| compound | system | functional | remark | E(+2/+1) − Ev, m-ZrO2 [eV] |
|---|---|---|---|---|
| O vacancy near the monoclinic-ZrO2(001)/amorphous-SiO2 interface | mixed Si/Zr coordination (1 Si, 1 Zr), 0.6 Å inside a-SiO2 from interface 2 | r²SCAN | one site in one model; a metastable level in HSE06; not converged with the cell's size; the same calculation in HSE06 missed its lab check | 3.45 |